Simulation summary

A (0001) slab of TiAuAl in P6_3/mmc was studied in r2SCAN+rVV10, where its E_vac − EF equals 3.65 eV.

Within HSE06, Ag2AlBSe4 in I-4 is found to have a computed electronic band gap of 2.42 eV.

Within r2SCAN, a (010) slab of Sc5Rh2In4 in Pbam is found to have a specific surface energy of 1.36 J m⁻².

Within r2SCAN, Y3CuO6 in Ia-3 is found to have a cell volume per atom of 13.7 Å3/atom.